Computed values

HSE06 at r2SCAN's lattice predicts that Sn on the Hf site next to a N interstitial in monoclinic hafnium oxide (charge +2, C1 symmetry, local vibrational mode: the highest of 2) (remark: its lab check passed, but had no case like this) has a harmonic wavenumber of 1190 cm-1.